Calculations on the La$_{B}$ defect in c-BP (charge state 0, optimized geometry with off-center La) with GGA-PBEsol (remark: from a small supercell, whose images affect the defect strongly; the force constants are rough) yield a La–P stretching force constant for the 2 nearest P atoms among the neighbors of La and of its initial site of 11.0 eV/Å², a longitudinal spring constant between lanthanum and its 3rd nearest phosphorus atom among the neighbors of its relaxed and initial positions of 11.3 eV/Å², a La–B stretching force constant for the 2 nearest B atoms among the neighbors of La and of its initial site of 3.4 eV/Å² and a longitudinal spring constant between lanthanum and its 4th nearest phosphorus atom among the neighbors of its relaxed and initial positions of 7.6 eV/Å².